Simulation summary

Cu6SnSb [#25], +3% uniaxial strain along [001] by DFT-PBE → longest Cu–X distance (X = first-shell neighbor) 3.209 angstrom, mean strain normal to the load axis -0.899 %